Simulation summary

| compound | space group | functional | shear elastic modulus [GPa] | modulus of elasticity [GPa] |
|---|---|---|---|---|
| Nb1 Si1 Y1 | P4/nmm, #129 | GGA-PBEsol | 34 | 94 |
| As3 S1 Y4 | I4/mmm, #139 | r2SCAN+rVV10 | 61 | 150 |